Within DFT-r2SCAN, ZnRhMg6 (space group I4/mmm) (remark: metallic, and in good metals electrons carry most of the heat) is found to have a bulk over shear modulus of 1.70, a longitudinal sound speed of 5.35 km/s, a transverse sound speed of 3.07 km/s, a mean sound speed of 3.41 km/s, a Debye temperature of 382 K and a minimum lattice thermal conductivity of 0.90 W/(m K).

GaIn2Cl3 (space group P-1) was studied in r2SCAN+rVV10, where its mean Bader basin volume (In) equals 26.6 Å³, its mean Bader basin volume (Ga) equals 21.9 Å³ and its mean Bader basin volume (Cl) equals 28.7 Å³.